DFT results

## triclinic Ga3 In1 La4 O12 (P-1, no. 2)
PET-OMat-S (machine-learned potential) results
lowest ω_opt(Γ) (< 0 if imaginary): 81.19 cm^-1

## Ni2FeCo (I-4m2)
DFT (PBEsol) results
lowest ω_opt(Γ) (< 0 if imaginary): 216.0 cm^-1

## monoclinic C10H24N2NiO6 (C2, no. 5), P = 1 GPa
r2SCAN+rVV10 results
lowest ω_opt(Γ) (< 0 if imaginary): -56.18 cm^-1

## tetragonal chromium disilicide (P4/mmm, no. 123)
DFT (r2SCAN) results
remark: not the ground state
lowest ω_opt(Γ) (< 0 if imaginary): 212.0 cm^-1

## TiTa2Mo (Immm)
PET-OMat-S (machine-learned potential) results
lowest ω_opt(Γ) (< 0 if imaginary): 124.6 cm^-1

## triclinic C5H12Cl2N4OZn (P-1, no. 2)
PET-OMat-S+D3(BJ) (machine-learned potential) results
lowest ω_opt(Γ) (< 0 if imaginary): 45.12 cm^-1

## tetragonal Ag1 Se1 Tl1 (P4/nmm, no. 129)
DFT-LDA results
lowest ω_opt(Γ) (< 0 if imaginary): 32.05 cm^-1

## tetragonal Co2 Fe1 Pd1 (P4/nmm, no. 129)
DFT-LDA results
lowest ω_opt(Γ) (< 0 if imaginary): 94.42 cm^-1

## tetragonal Fe1 Ga3 Rh2 (P4/mmm, no. 123)
DFT (PBEsol) results
lowest ω_opt(Γ) (< 0 if imaginary): 91.71 cm^-1

## Ti2MnFeIr2Al2 (P-4m2)
r2SCAN+rVV10 results
remark: doubtful
lowest ω_opt(Γ) (< 0 if imaginary): 116.6 cm^-1

## Zr2MnFeIr2Al2 (P-4m2)
r2SCAN+rVV10 results
remark: doubtful
lowest ω_opt(Γ) (< 0 if imaginary): 86.23 cm^-1

## orthorhombic mercury(II) metavanadate (Amm2, no. 38)
MACE-MPA-0+D3(BJ) (machine-learned potential) results
lowest ω_opt(Γ) (< 0 if imaginary): 35.78 cm^-1

## LaScNb2Si2 (Ima2)
SevenNet-0 (machine-learned potential) results
remark: doubtful: it relaxed to a cell whose proportions differ from the given one's by over 8%
lowest ω_opt(Γ) (< 0 if imaginary): 57.99 cm^-1

## NbCo2NiSi5 (P3m1)
MACE-MPA-0 (machine-learned potential) results
lowest ω_opt(Γ) (< 0 if imaginary): 77.11 cm^-1

## tetragonal Al1 Ga6 La1 (P4/mmm, no. 123)
PET-OMat-S (machine-learned potential) results
lowest ω_opt(Γ) (< 0 if imaginary): 13.66 cm^-1

## monoclinic Ag1 Pd1 Sr2 (P2_1/m, no. 11)
MACE-MPA-0 (machine-learned potential) results
lowest ω_opt(Γ) (< 0 if imaginary): 50.29 cm^-1

## orthorhombic Ni5 Ru1 Si6 (Pmm2, no. 25)
DFT (PBEsol) results
lowest ω_opt(Γ) (< 0 if imaginary): 85.67 cm^-1

## tetragonal Ge1 O4 V1 (I-4, no. 82)
MACE-MPA-0 (machine-learned potential) results
remark: doubtful: it relaxed to a cell whose proportions differ from the given one's by over 8%
lowest ω_opt(Γ) (< 0 if imaginary): 83.55 cm^-1

## trigonal F6 Hg2 Mg1 (P-31m, no. 162)
DFT (PBEsol) results
lowest ω_opt(Γ) (< 0 if imaginary): -28.61 cm^-1
ε∞ (isotropic average): 3.082
directionally averaged long-wavelength refractive index: 1.756

## monoclinic In3 S4 (C2/m, no. 12)
DFT-LDA results
lowest ω_opt(Γ) (< 0 if imaginary): 62.26 cm^-1

## monoclinic Co2 Fe1 Ni6 (C2/m, no. 12)
EAM (force field) results
lowest ω_opt(Γ) (< 0 if imaginary): 115.3 cm^-1

## orthorhombic Fe8 Ga1 Ge2 (Immm, no. 71)
PET-OMat-S (machine-learned potential) results
remark: doubtful: it relaxed to a cell whose proportions differ from the given one's by over 8%
lowest ω_opt(Γ) (< 0 if imaginary): 92.31 cm^-1

## tetragonal magnesium antimonate (P-42_1m, no. 113)
SevenNet-0 (machine-learned potential) results
lowest ω_opt(Γ) (< 0 if imaginary): 97.85 cm^-1

## monoclinic C10H6B2F4N4 (C2/m, no. 12)
r2SCAN+D3(BJ) results
lowest ω_opt(Γ) (< 0 if imaginary): 60.45 cm^-1